Simulation summary

gaseous Ge(nPr)Cl3 was studied in PBE0-D3(BJ), where its dipole moment equals 3.21 D, its HOMO energy equals -8.86 eV, its computed HOMO-LUMO gap equals 7.54 eV, its zero-point energy equals 258.8 kJ/mol, its standard entropy at 298 K equals 429 J/(mol K) and its harmonic wavenumber of the strongest infrared band equals 431 cm-1. Interstitial F in hcp Ru (space group P63/mmc) (in the lowest form on its migration path) was studied in RPBE (remark: the same calculation in PBEsol missed its lab check), where its relaxation volume equals 14.4 Å³.